Computed values

LiNi12O13 in R-3; r²SCAN; magnetic moment: 0.00 μ_B/atom
Mg2Ca3O2N2 in R-3m, No. 166; HSE06; static εr: 15.3
SnAl3KP4 in P3m1, No. 156; Boltzmann equation in r2SCAN+rVV10; coherence fraction κC/(κP + κC) at 300 K from r2SCAN BTE calculations: 1.81 %; κL,max/κL,min (r2SCAN+vdW, 300 K): 13.4; lattice thermal conductivity along the least conductive direction at 300 K (dispersion-corrected r2SCAN): 1.14 W/(m K); mode-averaged phonon linewidth normalized by frequency at 300 K in r2SCAN with van der Waals corrections: 0.6 %; average lattice thermal conductivity at 300 K from the Boltzmann transport equation with r2SCAN: 10.55 W/(m K)
ZnCu2GeTeS3 in Cm, No. 8; HSE06; formation energy from the elements: -0.48 eV per atom
MgHBr in R-3m, No. 166; HSE06; calculated minimum vertical gap between the valence and conduction bands: 5.10 eV
AlRu4Ge3 in P4/mmm, No. 123; r²SCAN; G: 65 GPa; Young's modulus: 179 GPa
Pb8NaRbCs6 in Pa-3, No. 205; r2SCAN+rVV10; formation energy from the elements: -0.37 eV per atom
HfScN2 in P4/mmm, No. 123; the Boltzmann equation for a metal (r2SCAN, scaled by Ziman's formula, with PBEsol's spin-orbit correction); r2SCAN Ziman electron-phonon resistivity at 77 K, SOC-corrected where applicable: 0.79 μΩ·cm
Zn4Si in I4/m; r2SCAN, from the Fermi surface; ⟨ωp⟩: 10.07 eV
Zr2LiON2 in I4/mmm, No. 139, spin-orbit: if heavy; phonons alone in r2SCAN, at 300 K; electron-phonon resistivity ρe-ph at T = 300 K: 28.82 μΩ·cm; electron mean free path λ at 300 K (r2SCAN, with any SOC correction): 5.1 nm
BiSnCs in C2221, No. 20; r²SCAN; atomic volume: 43.6 Å³/atom
InBaLiNaKTe3 in P3m1, No. 156; r²SCAN; atomic volume: 37.7 Å³/atom
BeCl2 in Pa-3; PBE0; calculated minimum vertical gap between the valence and conduction bands: 8.75 eV; D_calc: 1.83 g/cc; energy above the convex hull of competing phases: 22 meV per atom; vs experiment: BeCl2 (α' (metastable, orthorhombic body-centred, SiS2 type), Ibam): density = 1.89 g/cm³ (X-ray)
Sn3Ca2BaTe3O18 in P312, No. 149; r²SCAN; formation energy from the elements: -1.97 eV per atom
Co6GaP2 in P-62m; r²SCAN; maximum on-site magnetic moment: 1.48 Bohr magnetons; saturation magnetisation μ_0M_s: 0.69 T; magnitude of the spin polarisation of the Fermi-level density of states: 40 %; E(lowest non-FM order) − E(FM): 21 meV per magnetic atom
ordered MgSe0.5S0.5 in P-4m2, No. 115; HSE06; calculated minimum vertical gap between the valence and conduction bands: 3.86 eV
Cu2AgNaO4 in P-1, No. 2; r2SCAN+U; D_calc: 5.84 g/cc; energy above the convex hull of competing phases: 54 meV per atom
CuScTiBSe2 in P3m1, spin-orbit: if heavy; isotropic Eliashberg theory in r2SCAN; Tc (iso. Eliashberg, r2SCAN, incl. any SOC correction): 0.1 K
tungsten dioxide (WO2) in Pnma, No. 62, temperature: 300, grain: 50; Boltzmann equation in PET-MAD, on a structure that the potential relaxed and DFT didn't; orientationally averaged κph at T = 300 K from the BTE with MLIP force constants: 22.57 W/(m K); maximum directional lattice thermal conductivity κ_lat at T = 300 K (BTE with MLIP force constants): 25.33 W/(m K); lattice thermal conductivity along the least conductive direction at 300 K (BTE, machine-learned potential): 18.73 W/(m K); κL anisotropy (max/min) at 300 K from the phonon BTE with an ML potential: 1.35; mean phonon thermal conductivity κph at 300 K for isotopically pure material (Boltzmann transport, machine-learned force field): 22.82 W/(m K); phonon ⟨Γ/ω⟩ at 300 K (MLIP, BTE): 0.54 %
BiLiCs2O3 in P21/m, No. 11, (20-1) surface plane; r²SCAN; surface formation energy: 0.14 J/m^2
Li2MgHfNb2W3O18 in P1; r²SCAN; piezoelectric coefficient e33 along the direction of its maximum: 4.59 C/m2; maximum longitudinal piezoelectric coefficient d33: 32.2 pC/N; maximum piezoelectric voltage constant g33: 79.1 mV m/N; highest piezoelectric charge constant in shear: 63.3 pC/N; hydrostatic piezoelectric strain constant: 8.4 pC/N; largest squared coupling factor of the longitudinal thickness mode: 28.7 %
Sc2Hg9Ge4F24 in P-1, No. 2; r2SCAN+D4; formation energy from the elements: -2.38 eV per atom
MnNi3Mg3O8 in R-3m, No. 166; r2SCAN+U; maximum on-site magnetic moment: 2.66 Bohr magnetons; saturation magnetisation μ_0M_s: 0.24 T; E(lowest non-FM order) − E(FM): -10 meV per magnetic atom
Mo9In2Ag2Se11 in C2/c, No. 15; HSE06; atomic volume: 21.9 Å³/atom
Cs2TeSe2 in Cmc21, No. 36; r2SCAN+rVV10; atomic volume: 38.5 Å³/atom
TiScB4 in P6/mmm, No. 191, (11-24) surface plane; r²SCAN; surface formation energy: 3.12 J/m^2
Nb5Ba3O14N in Pc, No. 7, gap: own, wavelength: 589, thickness: 500; r2SCAN with independent particles and r2SCANh's gap; polarization anisotropy of the absorption onset: 0.85 eV; α at λ = 589 nm: 0.00 per μm; maximum theoretical power conversion efficiency (PCE) of a solar absorber layer 500 nm thick: 7.4 %; high-frequency dielectric constant ε∞ in the independent-particle approximation: 4.99
Al2BeSe4 in Pnma, No. 62; r2SCAN+rVV10; G: 45 GPa; Young's modulus: 113 GPa
CaNd3Te4 in R-3m, (01-15) surface; r²SCAN; work function φ: 2.62 eV
Mo4N3 in Imm2, No. 44; r²SCAN; D_calc: 9.27 g/cc; energy above the convex hull of competing phases: 2 meV per atom; total DOS at the Fermi energy: 0.41 per eV per atom
InTl3Se4 in I-42m, No. 121, temperature: 600, bands: hse06, carriers: electrons, doping: 19; AMSET without the carriers' screening of phonons (r2SCAN's bands fitted to HSE06's, with spin-orbit coupling); electron mobility at 600 K (AMSET): 20 cm²/(V s); AMSET-calculated n-type mobility at 600 K along the axis with the second-highest mobility: 18 cm²/(V s); relative contribution of polar optical phonons to electron scattering in the pure crystal at 600 K: 98 %; Fröhlich scattering rate for electrons in the pristine material at 600 K: 231.1 per ps; μn from AMSET at 600 K and 10¹⁹ electrons/cm³: 20 cm²/(V s); AMSET n-type conductivity at 600 K for n = 10¹⁹ cm⁻³: 31 S/cm
Au2SrO4 in I41/a, No. 88; r²SCAN; formation energy from the elements: -1.24 eV per atom